CuP4S3I (P-1) / r2SCAN+rVV10 with independent particles and HSE06's gap, where absorption reaches 1 per μm (remark: by direct transitions alone, 0.20 eV above the indirect gap) / photon energy at which the absorption coefficient reaches 1 μm⁻¹: 2.89 eV
ThTeO5 (C2/c) / r²SCAN / density: 7.03 g/cm³ / energy relative to the most stable decomposition products: -38 meV/atom / cohesive energy of the solid: 5.57 eV atom⁻¹
LaFeN2 (I-42d) / HSE06 / computed smallest direct band-gap energy Eg,dir: 2.16 eV
BaCaPt (Pnma), wavelength: 633, thickness: 10 / r²SCAN / minimum plasma frequency over polarization directions: 2.14 eV / optical transmission window width above the lowest-energy plasmon: 0.00 eV / reflectance R at λ = 633 nm: 62 % / plasmonic figure of merit −ε′/ε″ at 633 nm: 0.68 / CIE 1976 lightness (L*): 80 / red–green coordinate a*: -7